Simulation summary

Q: What does DD-PBE0 on HSE06 geometries give for C on O's site next to Ge on Si's site in α-quartz SiO2 (P3221) (charge 0, spin 1, about C1 symmetry, nucleus: O with 2 Si at 1.61 Å, 3.22 Å from the atom with the most spin)?
A: The isotropic hyperfine parameter a for ¹⁷O is -3.27 MHz, the ¹⁷O dipolar hyperfine coupling T (A∥ = a_iso + 2T) is -0.89 MHz, the CQ(¹⁷O) is -5.55 MHz and the integrated spin magnetization in the atom's Voronoi volume is 0.013 electrons.

Q: What does rev-vdW-DF2 give for S in place of one Mo atom 0.6 Å below the Si-terminated Mo3Si(110) surface (S relaxes off the site) (remark: metastable, as the impurity lies lower away from the site)?
A: The height of S relative to the top atomic plane of the clean surface is 0.10 Å, the S offset from the lattice site is 1.13 Å, the S–Si nearest-neighbour distance is 2.19 Å, the S–Mo nearest-neighbour distance is 2.45 Å, the net Bader charge of S is -0.96 e and the maximum host-atom displacement is 0.52 Å.

Q: What does r2SCAN ΔSCF give for an O atom (bonded to 2 Si at 1.66 to 1.67 Å and 1 Ru at 2.44 Å; 2.5 Å into the amorphous SiO2 from the electrode's outer plane) in a stack of Ru(0001)/a-SiO2/Ru(0001) (+1.1 O/nm²) (remark: atoms' shifts narrowly missed their lab check; one small model of the interface; the shift's zero is unsure by a few tenths of an eV)?
A: The oxygen 1s binding energy minus its average over the amorphous SiO2 region 3 to 5.5 Å away from the metal is -0.09 eV.

Task: estimate the ωB97M-V//r2SCAN+rVV10 result for the reaction AsH3 → AsH2* + H* (with the H going to the surface's N or O, opening one of the surface's Si-N bonds) on a-Si2N2O with mixed termination (1.7 NH2 + 3.4 OH + 3.4 NH per nm²) (A = 1.18 nm² per cell) (remark: r2SCAN+rVV10 missed its lab check on barriers; its edge-sharing tetrahedra may be unusually reactive; one patch of a glass that a learned potential made; the slab has a lower form).
Answer: activation barrier from the adsorbed state 1.88 eV and TS energy relative to separated reactants 1.53 eV

Q: What does RPA+rSE@PBEsol//r2SCAN+rVV10 give for MeNH2 adsorbed on amorphous HfO2 with 6.7 OH per nm² (intact molecule, surface coverage 0.84 nm^-2) (remark: not checked against measurements; one small patch, and a learned potential made the glass)?
A: The adsorption energy (negative if bound) is -1.27 eV.

Task: estimate the DFT (r2SCAN) result for O at an interstitial site in low-density amorphous InGaZnO4, ρ = 5.53 g cm⁻³ (site geometry at q = 0: peroxide, O(1)–Zn 1.96 Å, O(1)–In 2.13 Å, O(2)–In 2.18, 2.24, 2.33 Å, EF = EC, ½O2 reference) (remark: a learned potential made the glass; not checked against measurements, and a related check on crystals missed; one site in one model).
Answer: E_f (q = 0) 0.41 eV

Task: estimate the ωB97M-V/SMD//B3LYP-D4 result for the aqueous cleavage of the Si-Ge bond of Si(GeH3)F2-GeH3 (a cluster model of SiGe) by F⁻ (3 further explicit waters, etchant at 1 mol/L, associative path) (remark: this method missed its lab check).
Answer: electronic energy of the product complex relative to the isolated reactants -176.2 kJ mol⁻¹

Q: What does PBEsol ΔSCF on r2SCAN+rVV10 geometries give for an F atom (in F5Mo; bonded to Mo, and to Ti of the surface; one of 2 alike) of reacted MoF6 (split into F5Mo (on O and Ti) and F (on Ti)) on bare anatase TiO2(101) (coverage 0.86 per nm²) (remark: not checked against measurements; other products may be lower)?
A: The F 1s core-level shift with respect to Mo-bound F in gaseous MoF6 is -2.35 eV.